Compound, Space group, Method, Enthalpy of formation [eV atom⁻¹]
monoclinic IrP3O9, Cc, r2SCAN, -1.93
Y10O9(O2)6, C2/m, r2SCAN+rVV10, -3.15
rhombohedral Nb2Mo3S8Cl2, R3m, HSE06+D3, -1.12
rhombohedral K3Bi3SnS8, R-3m, r2SCAN+rVV10, -0.85